[rev-vdW-DF2] Al(C2H5)3 adsorbed on (110)-oriented, Al/Rh-terminated RhAl after prior adsorption of 3.0 CH2CHCH2 per nm², supercell area of 1.01 nm² (remark: it may split as it lands): shortest bond from adsorbate Al to surface Rh = 2.88 Å, longest Al-C bond length within the adsorbate = 2.03 Å, longest C-C bond length within the adsorbate = 1.54 Å
[rev-vdW-DF2] atomic Al adsorbed on Rh(211) precovered with 5.6 Al per nm², 1.78 nm² cell: shortest bond from adsorbate Al to surface Rh = 2.46 Å, shortest bond from adsorbate Al to surface Al = 2.89 Å